Simulation summary

According to PET-OMAD-S (machine-learned potential), Cd₃PbSe₃Te (No. 25) has a formation enthalpy of -0.43 eV per atom.

According to r2SCAN-L, K₄HClBr₂ (No. 10) has a formation enthalpy of -1.59 eV per atom.

According to PET-OMat-S (machine-learned potential), PtPd₇Mo (No. 44) has a formation enthalpy of -0.14 eV per atom.

At the DFT-PBEsol level, OsMn₅ (No. 38) (remark: doubtful: the reference from which the result counts may be unsound) shows a formation enthalpy of -0.02 eV per atom.

At the SG4 level, Sn₂ZrSe₆ (No. 164) (remark: doubtful: it includes the strain energy of another functional's geometry) shows a formation enthalpy of -0.69 eV per atom.

At the DFT (LDA) level, PtWS₃Se (No. 6) (remark: doubtful: it includes the strain energy of another functional's geometry) shows a formation enthalpy of -0.44 eV per atom.

At the PBE+U level, VPd₂LiO₄ (No. 129) shows a formation enthalpy of -1.50 eV per atom.

According to vdW-DF2, CdHgSTe (No. 160) has a formation enthalpy of -0.25 eV per atom.

According to DFT-r2SCAN, Sr2AgO2I (R-3m) has a formation enthalpy of -2.11 eV per atom.

According to RPA@r2SCAN, MoMgN₂ (No. 186) has a formation enthalpy of -0.60 eV per atom.

According to DFT-PBEsol, Sc₅Sb₃S (No. 193) has a formation enthalpy of -1.23 eV per atom.

According to PET-OMat-S (machine-learned potential), MgLi₂SiTe₄ (No. 82) has a formation enthalpy of -0.64 eV per atom.

At the optB86b-vdW level, TiSnBr₆ (No. 225) shows a formation enthalpy of -1.14 eV per atom.

According to DFT (LDA), AlCoFe₆ (No. 123) has a formation enthalpy of -0.09 eV per atom.

According to DFT-PBEsol, LuPo (No. 166) has a formation enthalpy of -0.71 eV per atom.

At the MACE-MPA-0 (machine-learned potential) level, Ba2SrRuO6 (R-3) shows a formation enthalpy of -2.25 eV per atom.